Computed values

According to BEEF-vdW on rev-vdW-DF2 geometries, an ordered monolayer of the phosphonic acid C6H2F5O3P (R-PO(OH)2 → RPO3H* + ½ H2, R = pentafluorophenyl) on bare NiAl(110) (remark: this kind of calculation missed its lab check) has an optimal packing density among 2.89, 3.46 and 4.33 (lowest energy per molecule) of 2.89 molecules/nm².
At the optB88-vdW on rev-vdW-DF2 geometries level, an ordered monolayer of the alkene C20H40 (C-H* + R-CH=CH2 → C-CH2CH2R*, R = octadecyl) on diamond(111), with one H on each top C atom (remark: this kind of calculation missed its lab check) shows an optimal packing density among 3.65, 4.56 and 5.21 (lowest energy per molecule) of 4.56 molecules/nm².
At the BEEF-vdW on rev-vdW-DF2 geometries level, an ordered monolayer of the carboxylic acid C5H10O2 (R-COOH → RCOO* + H*, R = butyl, H* on a surface anion) on clean rutile GeO2 (110) surface (remark: this kind of calculation missed its lab check; sensitive to the slab's thickness; at one density or more, protons moved, so the layer isn't quite the equation's product) shows an optimal packing density among 2.8, 3.74 and 4.2 (lowest energy per molecule) of 2.80 molecules/nm².
At the r2SCAN+rVV10 on rev-vdW-DF2 geometries level, an ordered monolayer of the sulfonic acid C12H26O3S (R-SO3H → RSO3* + H*, R = dodecyl, H* on a surface anion) on bare β-Ga2O3(010) (remark: this kind of calculation missed its lab check) shows an optimal packing density among 1.46, 2.91 and 4.37 (lowest energy per molecule) of 1.46 molecules/nm².
According to r2SCAN+rVV10 on rev-vdW-DF2 geometries, an ordered monolayer of the sulfonic acid C10H5F17O3S (R-SO3H → RSO3* + H*, R = 1H,1H,2H,2H-perfluorodecyl, H* on a surface anion) on bare AlN(10-10) (remark: this kind of calculation missed its lab check) has an optimal packing density among 2.16, 2.59 and 3.24 (lowest energy per molecule) of 3.24 molecules/nm².
At the rev-vdW-DF2 level, an ordered monolayer of the thiol C12H23F3S (R-SH → RS* + ½ H2, R = 12,12,12-trifluorododecyl) on bare Ni(111) (remark: this kind of calculation missed its lab check) shows an optimal packing density among 3.21, 3.85 and 4.81 (lowest energy per molecule) of 3.21 molecules/nm².
At the r2SCAN+rVV10 on rev-vdW-DF2 geometries level, an ordered monolayer of C6H6O (R-OH → RO* + ½ H2, R = phenyl) on bare Rh(111) substrate (remark: this kind of calculation missed its lab check; at one density or more, a ring has leant over, and binds through its carbons) shows an optimal packing density among 3.22, 4.02 and 4.6 (lowest energy per molecule) of 4.02 molecules/nm².
According to r2SCAN+rVV10 on rev-vdW-DF2 geometries, an ordered monolayer of the thiol C8H18S (R-SH → RS* + H*, R = octyl, H* on a surface anion) on bare tetragonal SrTiO3(001), SrO-ended (remark: this kind of calculation missed its lab check; at one density or more, protons moved, so the layer isn't quite the equation's product) has an optimal packing density in terms of energy per molecule, comparing 3.3 and 4.95 of 3.30 molecules/nm².
According to r2SCAN+rVV10 on rev-vdW-DF2 geometries, an ordered monolayer of the phosphonic acid C4H11O3P (R-PO(OH)2 → RPO3H* + ½ H2, R = butyl) on bare Ti(0001) substrate (remark: this kind of calculation missed its lab check; r2SCAN+rVV10's magnetism here may be an artefact; at one density or more, without spin, though the layer may be magnetic; at one density or more, a packing that reacted further is lower, so the layer may not last) has an optimal packing density among 3.37, 3.85 and 4.49 (lowest energy per molecule) of 3.37 molecules/nm².
At the r2SCAN+rVV10 on rev-vdW-DF2 geometries level, an ordered monolayer of the phosphonic acid C11H23O3P (R-PO(OH)2 → RPO3H* + ½ H2, R = undec-10-enyl) on bare Cu(100) substrate (remark: this kind of calculation missed its lab check; at one density or more, a proton has passed between the heads, so the equation gives their average form) shows an optimal packing density among 3.94, 4.51 and 5.26 (lowest energy per molecule) of 4.51 molecules/nm².
According to BEEF-vdW on rev-vdW-DF2 geometries, an ordered monolayer of the thiol C6H6S (R-SH → RS* + ½ H2, R = phenyl) on bare W(110) substrate (remark: this kind of calculation missed its lab check; at one density or more, a ring has leant over, and binds through its carbons) has an optimal packing density among 3.54, 4.04 and 4.72 (lowest energy per molecule) of 3.54 molecules/nm².
According to optB88-vdW on rev-vdW-DF2 geometries, an ordered monolayer of the carboxylic acid C11H5F17O2 (R-COOH → RCOO* + ½ H2, R = 1H,1H,2H,2H-perfluorodecyl) on bare Au(111) (remark: this kind of calculation missed its lab check; without the herringbone reconstruction) has an optimal packing density among 2.29, 2.75 and 3.43 (lowest energy per molecule) of 3.43 molecules/nm².
According to BEEF-vdW on rev-vdW-DF2 geometries, an ordered monolayer of the alkyne C6H10 (R-C≡CH → RCC* + ½ H2, R = butyl) on bare Ta(110) substrate (remark: this kind of calculation missed its lab check) has an optimal packing density among 3.72, 4.35 and 5.21 (lowest energy per molecule) of 4.35 molecules/nm².
At the rev-vdW-DF2 level, an ordered monolayer of the thiol C12H23F3S (R-SH → RS* + ½ H2, R = 12,12,12-trifluorododecyl) on bare Pt(111) substrate (remark: this kind of calculation missed its lab check) shows an optimal packing density among 3.75, 4.28 and 5 (lowest energy per molecule) of 3.75 molecules/nm².